Task: estimate the r²SCAN on HSE06 geometries result for a vacant oxygen site complexed with a silicon dopant on a hafnium site (Va_O–Si_Hf) in monoclinic hafnium oxide (charge -1, spin 1/2, on the O site with 3 Hf at a mean 2.08 Å, about C1 symmetry, nucleus: Si with 2 O at 1.70 to 1.74 Å and 1 Hf at 2.75 Å, part of the defect and with the most spin).
Answer: net spin on the atom (in its Voronoi cell) 0.511 electrons